First-principles data

[r2SCAN on HSE06 geometries] monoclinic HfO2 (space group P21/c), La on Hf's site next to a vacancy of O, charge +2, spin 1/2, on the O site with 3 Hf at a mean 2.08 Å, about C1 symmetry, nucleus: Hf with 7 O at 2.06 to 2.18 Å, 4.34 Å from the atom with the most spin (remark: the isotropic part lacks core polarization): A_iso(¹⁷⁷Hf) = 3.90 MHz, dipolar ¹⁷⁷Hf hyperfine coupling constant T (A∥ = a_iso + 2T) = 1.18 MHz